crystal; space group; theory; largest atomic moment [μB]; magnetisation [T]; lead of parallel spins over the best other order [meV per magnetic atom]
Ni3MgLi4O8; No. 166; r2SCANh; 0.90; 0.18; 1